intermetallic ScNi₂Pt₂Au (space group Imm2) by r2SCAN (remark: doubtful: the cell and its end members may not have kept one structure) -> ScNi₄Au–ScPt₄Au mixing energy (F4̄3m endmembers as reference) -73.72 meV per atom